Compound  Symmetry  Case  Method  Remark  Result
SnMgB$_4$  #191  -  WC  -  density of states within about 0.2 eV of the Fermi level 0.293 states/eV per atom
PdBa$_3$O$_4$  #167  -  PBEsol  -  volume 18.3 Å³ per atom
Zn$_2$WZr$_5$  #139  -  MS-B86bl  -  volume 19.4 Å³ per atom
Mg2CoZn3  R-3m  -  HSE06  -  bulk modulus 88 GPa
Cd4HgTe2Se3  Cm  -1.5% biaxial strain in the (100) plane  PBEsol  -  energy relative to the unstrained cell 3.406 meV/atom; mean in-plane stress, positive in tension -1.106 GPa
Zr$_2$LaNaO$_6$  #146  -2.25% uniaxial strain along [1-100]  PBEsol  -  electron effective mass 1.34 electron masses
Ba2TiSnS6  P4mm  -  LDA+SOC  -  calculated band gap 0.00 eV
RhCo$_5$Mo$_2$  #38  -  r2SCAN  doubtful: it includes the strain energy of another functional's geometry  formation energy 0.06 eV per atom
Pt3Te2  R32  +0.75% biaxial strain in the (11-20) plane  PET-OMat-S (machine-learned potential)  -  volume 21.9 Å³ per atom
Co2PtPd  P4/mmm  -  r2SCAN  -  calculated band gap 0.00 eV
CoTaSc$_2$  #44  +2% biaxial strain in the (010) plane, other dimensions held  r2SCAN  -  mean distance to the nearest neighbour 2.629 Å; shortest distance from Co to its first shell of neighbours 2.438 Å; longest distance from Co to its first shell of neighbours 2.886 Å
BiScPb$_2$O$_6$  #225  -  LAK  -  formation energy -1.82 eV per atom
Sc$_2$SeO$_5$  #39  -  MACE-MPA-0+D3(BJ) (machine-learned potential)  -  formation energy -2.70 eV per atom
NbKN$_2$  #227  on the lattice of KVN2  HSE06  -  calculated band gap 3.18 eV
PtTi2Se2Te4  P-6m2  on the lattice of PtMo2Se2Te4  r2SCAN+rVV10  -  density of states within about 0.2 eV of the Fermi level 0.614 states/eV per atom
SnSi$_8$C  #160  -0.8% uniaxial strain along [11-20]  HSEsol  -  density of states within about 0.2 eV of the Fermi level 0.096 states/eV per atom; energy relative to the unstrained cell 0.248 meV/atom; uniaxial stress, positive in tension -0.822 GPa
Ag$_2$V  #71  -  PBEsol+DMFT  not the ground state  largest lasting moment of a d shell in the paramagnet 2.662 μB; largest instantaneous moment of a d shell 3.078 μB
SnTiZrS$_6$  #148  R-3 order with 0% unlike pairs  HSE06+D3  -  energy relative to the R3 order -9.564 meV/atom
V2GaS4  Fd-3m  -  PBEsol  not the ground state  largest spin moment on one atom 1.944 μB; Poisson's ratio (Hill average) 0.403; longitudinal speed of sound in a polycrystal 5.359 km/s; transverse speed of sound in a polycrystal 2.164 km/s; elastic Debye temperature 279.8 K
Cu2SnSiF12  P-1  -  HSE06  -  largest spin moment on one atom 0.872 μB
Ag3Ga2BiSe6  C2/m  on the lattice of Ag3InGa2Se6  r2SCAN  -  density of states within about 0.4 eV of the Fermi level 0.093 states/eV per atom
C12H24N2S2  P-1  at 4.5 GPa  HISS  -  electron effective mass 2.13 electron masses
Al$_7$P$_2$N$_3$Sb$_2$  #8  -  r2SCAN  -  density of states within about 0.4 eV of the Fermi level 0.115 states/eV per atom
zirconium triselenide  #63  -  rev-vdW-DF2  -  density of states within about 0.2 eV of the Fermi level 0.101 states/eV per atom
rhombohedral S  R-3  +2.25% biaxial strain in the (0001) plane  MGGAC  -  hole mass (harmonic mean over directions) 2.877 m_e
Ga$_2$Zr$_2$Fe  #127  -  rSCAN  -  magnetic moment 0.32 μB per atom
C$_{18}$H$_{10}$S$_4$  #2  -  r2SCAN+D3(BJ)  without LO-TO splitting  highest zone-center phonon 3209 cm⁻¹
Cu2SnTe3  Cmc21  +2% biaxial strain in the (001) plane  BEEF-vdW  -  density of states within about 0.4 eV of the Fermi level 0.337 states/eV per atom
MnSn2  I4/mmm  -  WC  not the ground state  magnetic moment 1.11 μB per atom
HgBe$_3$S$_4$  #215  -  r2SCAN  -  hole mass (harmonic mean over directions) 0.534 m_e; shear modulus (Hill average) 40.97 GPa; Young's modulus (Hill average) 106.1 GPa; elastic constant C11 128.4 GPa; elastic constant C12 65.13 GPa
BiInCuCo$_3$  #156  -  LDA  doubtful: the smearing may have much effect on the result  density of states within about 0.2 eV of the Fermi level 1.025 states/eV per atom; spin polarisation near the Fermi level 3.94 %; largest spin moment on one atom 0.072 μB
Cd3ZnS2Te2  Pm  -  LMBJ  -  hole mass (harmonic mean over directions) 0.386 m_e